Task: estimate the LAK result for TaFe2 (P63/mmc).
Answer: spin moment at the Ta site 0.35 Bohr magnetons and spin moment at the Fe site 2.85 Bohr magnetons

Q: What does r2SCAN0 give for TaMn2 (P63/mmc)?
A: The spin moment at the Ta site is 0.46 Bohr magnetons and the spin moment at the Mn site is 4.16 Bohr magnetons.